Computed values

compound	case	functional	remark	result
V_O near the a-La2O3/a-SiO2 interface	1.8 Å into the amorphous La2O3 from interface 1	HISS	one site in one model; a metastable level in HSE06; the glass itself may hold the carrier; the defect moves or rebonds away from this site; a nearby site is lower; a lower state of another sort isn't counted; a lower structure may be missing; the same calculation in HSE06 missed its lab check	Et − Ev (+2/+1), a-La2O3 5.04 eV
an O vacancy near the interface of amorphous La2O3 on amorphous HfO2	4.9 Å into the amorphous La2O3 from interface 1, at a site bonded to 4 La	HISS	one site in one model; not converged with the cell's size; the same calculation in HSE06 missed its lab check	Et − Ev (+1/0), a-La2O3 4.28 eV